Computed values

## gas-phase reaction MoCp(allyl)(CO)2 + NH3 → Mo(allyl)(NH2)(CO)2 + CpH
transition-state theory on ωB97M(2)//PBE0-D3(BJ) results
remark: not checked against measurements; the barrier from the reactants' complex may be much higher
log10 of the rate per molecule in s⁻¹ under 100 Pa of the co-reactant (200 °C): -23.6
log10 of the rate per molecule in s⁻¹ under 100 Pa of the co-reactant (300 °C): -19.0
log10 of the rate per molecule in s⁻¹ under 100 Pa of the co-reactant (400 °C): -15.8

## CoSi2(111) (bare, Si-Co-Si termination), surface Si atom (bonded to 3 Co and 2 Si, and to C of the adsorbate; level with the adsorbate-free surface's top heavy atom; one of 2 alike) beside reacted hexafluorobutadiene (split into C4F5 (on Co and Si) and F (on Si)), θ = 0.91 nm⁻²
r²SCAN ΔSCF on r²SCAN+rVV10 geometries results
remark: its lab check passed, but had no case like this; other products may be lower
core-level Si 2p3/2 binding energy (from the Fermi level, calibrated to one measured line): 98.99 eV
core-level Si 2p3/2 binding-energy shift (relative to the substrate's own line): -0.40 eV
initial-state part of the Si 2p3/2 shift (relative to the substrate's own line): -0.41 eV
final-state (screening) part of the Si 2p3/2 shift (relative to the substrate's own line): 0.01 eV

## Al3Ni (Pnma, orthorhombic), Ni-on-Al antisite defect (NiAl), Al(8d) site
LAK + defect scattering theory results
remark: not checked against measurements
residual resistivity in the dilute limit (averaged over directions): 24.4 μΩ cm per at.%

## unsupported 8-cation-layer (110) slab cleaved from ferroelectric o-ZrO2 (Pca21), polar c axis, coverage of 3 H2O per 37 Å² on each face
r²SCAN+rVV10 results
remark: not checked against measurements
effective coordination number in cation layer 1 (counted from the surface, mean of both faces): 6.7
effective coordination number in cation layer 2 (counted from the surface, mean of both faces): 6.5
effective coordination number in cation layer 3 (counted from the surface, mean of both faces): 6.7
effective coordination number in cation layer 4 (counted from the surface, mean of both faces): 6.7

## gaseous Zr(NH2)(NMe2)2⁻, anion of: amidobis(dimethylamido)zirconium
ωB97M-V//ωB97X-D3(BJ) results
ground-state spin multiplicity: 1

## C_Al in RuAl(100) (Al termination, depth 2.8 Å), C displaced from the lattice site after relaxation
BEEF-vdW on rescaled rev-vdW-DF2 geometries results
remark: the same calculation in rev-vdW-DF2 missed its lab check on pure metals
substitution energy (C taken from gaseous CH4 minus 2 H2, Al returned to solid Al): 4.78 eV
segregation energy (from the like site 5.8 Å deep, negative if this site is favored): -0.23 eV

## free pair of neutral zinc and ruthenium atoms, lowest unrestricted SCF solution located
scalar-relativistic MP2 results
remark: unlike r2SCAN's
net number of unpaired spins (0.4 Å apart): 0.00
net number of unpaired spins (2.2 Å apart): 2

## Al(C2H5)2(CH3)(a) → Al(C2H5)(CH3)(a) + C2H5(a) at the Al-terminated Al3Ta(110) surface
rev-vdW-DF2 results
Al-C distance in the transition state (breaking bond): 3.40 Å
magnitude of the transition state's imaginary frequency (rigid slab): 45 cm-1
net Bader charge on the adsorbate in the transition state: -0.83 e
zero-point correction to the forward barrier: -0.03 eV

## SiH3 adsorbed on the mixed cobalt/silicon-terminated (100) face of CoSi already covered with 8.5 chlorine atoms per square nanometer, slab area 1.17 × 10⁻¹⁴ cm² per cell
RPBE//rev-vdW-DF2 results
remark: the same calculation in rev-vdW-DF2 missed its lab check on clean surfaces; the surface itself rearranges
formation energy (against SiH4(g) and H2(g)): 1.03 eV
change in adsorption energy from the clean surface (positive if weaker): 1.68 eV

## Al vacancy on the Al-terminated (101) surface of I4/mmm Al4Ca, non-reconstructed surface, lowest-γ termination
r²SCAN + transition-state theory with r²SCAN vibrations results
remark: this method missed its lab check on pure metals' adatoms; the barrier is too low for transition-state theory; this ideal face wouldn't be stable in equilibrium
log10 of the defect's own diffusion coefficient in cm²/s at 300 °C (along [010]): -2.6
log10 of the surface mass-transport diffusivity δD in cm³/s at 100 °C (along [010], stoichiometric crystal): -14.9
log10 of the surface mass-transport diffusivity δD in cm³/s at 300 °C (along [010], stoichiometric crystal): -12.7
log10 of the surface mass-transport diffusivity δD in cm³/s at 400 °C (along [010], stoichiometric crystal): -12.1

## zinc-blende GaSb (F-43m, cubic), B-for-Ga substitution (BGa), using elemental reference phases for the atomic chemical potentials
HSE06 results
remark: an unsure finite-size correction; not checked against measurements
formation energy with Fermi level in mid gap: 1.84 eV
most stable charge with Fermi level in mid gap: 0.00 e
formation energy with Fermi level at valence band top (charge 0): 1.84 eV

## vacuum-separated HfO2 (011) slab containing 5 cation planes and constructed from the antipolar orthorhombic structure (space group Pbca), indexed with a = 10.0 Å, b = 5.2 Å, c = 5.0 Å, no adsorbates
one-shot HSE06 on r²SCAN+rVV10 orbitals and geometries results
remark: not checked against measurements; it may have no barrier to the lower form; only metastable; the k-mesh can miss a band edge
electron affinity (from the bulk band edge, mean of both faces): 1.69 eV